{"compound": "amorphous Ti–O (33.3 at.% Ti and 66.7 at.% O)", "system": "substitutional chlorine on the oxygen site (Cl_O), averaged over sites", "method": "HSE06", "remark": "this method failed its lab check; a learned potential made the glass; only 3 of 6 sites gave a value", "effective U for charge state 0 [eV]": 0.10}